Computed values

Within r²SCAN, tetragonal ordered Zr$_{0.5}$Ti$_{1.5}$Cu(001) surface [P4mm] (outermost layer Cu, subsurface Ti and, on the other side, outermost layer Zr, subsurface Ti) is found to have a surface energy γ̄ (mean of top and bottom surfaces) of 1.79 J/m^2 and a mean direction-averaged surface stress (tensile positive) of 1.5 N/m.

Within r²SCAN, a pair of Bi_Sb and Sb_Bi antisite defects in triclinic Bi$_{3}$SbO$_{7}$ [P$\bar{1}$] (charge: 0) is found to have an energy cost of swapping two nearby atoms of 2.39 eV.

The (010) surface of ZrGa2 [Cmmm] (ending in Ga over Zr) was studied in r²SCAN, where its directionally averaged tensile surface stress equals 2.0 N/m.

A self-trapped electron in Ni2Sc2O7 [Fd-3m] was studied in r²SCAN (remark: no self-trapped carrier was found), where its energy gain of the trapped state over the delocalized state equals 0.00 eV.

tetragonal Mg$_{4}$In$_{2}$N(101) surface [I4$_{1}$/amd] (outermost layer In, subsurface Mg, In and Mg) was studied in r²SCAN, where its perpendicular relaxation of the outermost indium atoms away from the slab's central plane equals -0.13 Å.

A vacancy on the O sublattice (VO) in CdSO4·H2O [P21/c] (4e site (0.28, 0.1, 0.23)) was studied in HSE (remark: further charges may be stable), where its (0/2+) level relative to the valence band maximum equals 2.59 eV and its (0/2+) level's depth below the conduction band minimum equals 3.03 eV.

Within r²SCAN, orthorhombic YB$_{2}$C(100) surface [Pbam] (outermost layer C, subsurface B) is found to have a WF of 4.50 eV.

Within HSE, P on Si's site next to S on Si's site in diamond cubic Si [Fd-3m] is found to have a binding energy E$_{b}$ for Fermi level at the valence band maximum (positive = bound) of -0.21 eV, a binding energy E$_{b}$ for Fermi level in the middle of the gap (positive = bound) of 0.89 eV, a binding energy E$_{b}$ for Fermi level at the conduction band minimum (positive = bound) of 1.31 eV and a binding energy E$_{b}$ for neutral defects (positive = bound) of 1.31 eV.

The V$_{O}$ defect in orthorhombic YB$_{3}$O$_{6}$ [Ibam] (16k position, fractional coordinates 0.15, 0.4, 0.15, growth optimized for forming this defect) was studied in r²SCAN with HSE06 band edges, where its formation energy E$_{f}$ of the defect with charge +2 for a Fermi level at the top of the valence band equals -5.04 eV, its formation energy E$_{f}$ of the defect with charge +1 for a Fermi level at the top of the valence band equals -0.73 eV, its formation energy E$_{f}$ of the defect with charge 0 for a Fermi level at the top of the valence band equals 1.79 eV, its formation energy E$_{f}$ of the defect with charge -1 for a Fermi level at the top of the valence band equals 7.78 eV and its formation energy E$_{f}$ of the defect with charge -2 for a Fermi level at the top of the valence band equals 14.13 eV.

Within r²SCAN, monoclinic Tb$_{4}$Fe$_{3}$B$_{6}$(110) surface [C2/m] (outermost layer Tb, subsurface 2 B and Fe) is found to have a WF of 2.97 eV.

V$_{Y}$-Si$_{Y}$ in C-type Y$_{2}$O$_{3}$ was studied in HSE, where its binding energy E$_{b}$ for Fermi level in the middle of the gap (positive = bound) equals 1.39 eV.

A random substitutional alloy of YMo$_{0.75}$Mn$_{0.25}$B$_{4}$ [Pbam] was studied in r²SCAN, where its mean atomic volume equals 10.4 Å^3/atom.

The V$_{Cu}$ defect in triclinic CuZn$_{3}$InS$_{5}$ [P1] (1a position with (x, y, z) = (0, 0, 0)) was studied in HSE, where its acceptor ionization energy (−/0) equals 0.14 eV and its (−/0) level's depth below the conduction band minimum equals 2.04 eV.

Within r²SCAN with HSE06 band edges, substitutional cerium on the germanium site in tetragonal Be2GeSiAs4 [I-4] (growth conditions giving the lowest defect formation energy) is found to have a formation energy (E$_{F}$ = E$_{g}$/2) of 3.13 eV.

Within r²SCAN, tetragonal As$_{2}$O$_{5}$(101) surface (outermost layer As, subsurface O and O) is found to have a WF of 8.26 eV.

Within r²SCAN with HSE06 band edges, the Lu$_{i}$ defect in M-type LuTaO$_{4}$ [C2/c] (in the growth regime where the defect forms most readily) is found to have a formation energy (E$_{F}$ = E$_{g}$/2) of 2.52 eV.

monoclinic SO$_{3}$(100) surface [P2$_{1}$/c] (outermost layer a half-occupied layer of O, subsurface a half-occupied layer of S, a half-occupied layer of O, a half-occupied layer of S, a half-occupied layer of O and 2 O, from the bulk band edges) was studied in r²SCAN+rVV10, where its conduction band minimum below the vacuum level equals 3.58 eV.

orthorhombic Pr$_{3}$SbO$_{7}$(001) surface [Cmcm] (outermost layer 2 O, subsurface PrSb, from the bulk band edges) was studied in r²SCAN (remark: 4f levels left out), where its conduction band minimum below the vacuum level equals 2.34 eV.

Within r²SCAN+rVV10, orthorhombic C$_{6}$H$_{8}$MnN$_{10}$O$_{2}$ [Aea2] is found to have a d$_{interlayer}$ (bulk) of 6.04 Å and a distance of closest approach between atoms of different layers of 2.09 Å.

Within r²SCAN, rhombohedral Ag$_{6}$PtF$_{12}$(10$\bar{1}$1) surface [R$\bar{3}$] (outermost layer F, subsurface AgF) is found to have a directionally averaged tensile surface stress of -0.1 N/m.

Within r²SCAN, hexagonal LuCo$_{3}$B$_{2}$(10$\bar{1}$0) surface [P6/mmm] (outermost layer B, subsurface 2 Co) is found to have a WF of 5.36 eV.

Within r²SCAN, monoclinic Cu$_{5}$Sn$_{2}$S$_{7}$(20$\bar{1}$) surface [C2] (outermost layer Cu, subsurface S and, on the other side, outermost layer S, subsurface Cu and S) is found to have a surface energy γ̄ (mean of top and bottom surfaces) of 0.49 J/m^2 and a mean direction-averaged surface stress (tensile positive) of -0.1 N/m.

P on N's site in alpha-Si3N4 [P31c] (site 6c at 0.0 0.69 0.04) was studied in r²SCAN with HSE06 band edges, where its zero-phonon energy for hole capture at a centre of charge -2 equals 4.67 eV, its relaxation energy for hole capture in charge state -2 equals 1.46 eV, its average phonon energy for hole capture in charge state -2 equals 82 meV, its classical barrier for nonradiative hole capture in charge state -2 equals 1.78 eV, its peak photon energy emitted if hole capture by the -2 charge state is radiative equals 3.22 eV and its FWHM at 300 K of the luminescence from hole capture by a centre of charge -2 equals 0.85 eV.

The Sb$_{Sn}$ defect in tetragonal rutile SnO$_{2}$ was studied in HSE, where its donor ionization energy (0/+) equals 0.03 eV. In the lab, SnO2 (P42/mnm) shows a defect level below the conduction band of 30 meV (for Sb, donor, Sb on Sn site, approximate).

The P$_{i}$ defect in monoclinic Ga$_{2}$O$_{3}$ was studied in r²SCAN with HSE06 band edges, where its (3+/5+) level relative to the valence band maximum equals 2.63 eV, its (3+/5+) level's depth below the conduction band minimum equals 1.54 eV, its (+/3+) level relative to the valence band maximum equals 3.13 eV, its (+/3+) level's depth below the conduction band minimum equals 1.05 eV, its (−/+) level relative to the valence band maximum equals 3.27 eV and its (−/+) level's depth below the conduction band minimum equals 0.91 eV.

The (110) surface of La4CoSnBi [Cmcm] (ending in Co over Bi) was studied in r²SCAN, where its WF equals 3.49 eV.

Within HSE, triclinic C$_{7}$H$_{6}$CuMo$_{2}$N$_{4}$O$_{7}$(102) surface [P$\bar{1}$] (outermost layer O, subsurface O and OH, from the bulk band edges) is found to have a conduction band minimum below the vacuum level of 4.62 eV.

Within r²SCAN, cubic MnCu$_{3}$(111) surface [Pm$\bar{3}$m] (outermost layer MnCu$_{3}$, subsurface MnCu$_{3}$) is found to have a directionally averaged tensile surface stress of 1.5 N/m.

Zr hopping between interstitial positions in HfO$_{2}$ (polar orthorhombic, q=+2, unpaired electrons: 2) was studied in r²SCAN (remark: The search reached its limit of time before it had tried every likely hop, so a lower path is likelier than usual; r2SCAN's barrier changed by +0.51 eV from the smaller supercell to the larger, so it may not be converged in the cell's size; If the spin changes on the way, to 0 unpaired electrons, the barrier in r2SCAN could be as low as 2.00 eV; If the spin changes on the way, to 0 unpaired electrons, the barrier in HSE06 could be as low as 2.05 eV; this method missed its lab check), where its migration barrier in the (0 1 0) plane equals 2.70 eV.

tetragonal Y$_{3}$Ni$_{4}$B$_{4}$C$_{3}$(103) surface [I4/mmm] (outermost layer Y, subsurface Ni) was studied in r²SCAN, where its WF equals 3.42 eV.

Within r²SCAN, tetragonal Ba$_{4}$SrSn$_{5}$O$_{15}$(102) surface [P4/mmm] (outermost layer SrO, subsurface SnO$_{2}$, from the bulk band edges) is found to have a valence band maximum below the vacuum level of 5.24 eV.

Within r²SCAN, AlB2-type BaGa$_{2}$(0001) surface [P6/mmm] (outermost layer a half-occupied layer of Ba, subsurface 2 Ga) is found to have a perpendicular relaxation of the outermost barium atoms away from the slab's central plane of -0.44 Å.